With DFT (r2SCAN), we obtain for the substitutional Al-S pair (both on Ru sites) in Ru (P6$_3$/mmc) (supercell of 96 sites, pair distance 3.63 Å, ideal sites 3.79 Å apart, 2 shared host neighbours) a relaxation volume difference ΔΩ$_{rel}$ (pair minus sum of isolated defects) of 0.2 Å³, a maximum displacement d$_{max}$ of the host atoms of 0.06 Å, an Al Bader charge of 1.99 e, a minimum Al-Ru distance of 2.65 Å, a distance of the aluminum atom from its nominal lattice position of 0.02 Å and a S Bader charge of -0.53 e.
With DFT (r2SCAN), we obtain for the W_Mo-O_i pair in Mo (Im-3m) (3.79 Å pair in a 108-site cell, 1 host atom common to both first shells, O–Mo coordination number 4) a relaxation volume difference ΔΩ$_{rel}$ (pair minus sum of isolated defects) of 0.2 Å³, a maximum displacement d$_{max}$ of the host atoms of 0.35 Å, a W Bader charge of -0.16 e, a minimum W-Mo distance of 2.62 Å, a distance of the tungsten atom from its nominal lattice position of 0.04 Å and an O Bader charge of -1.26 e.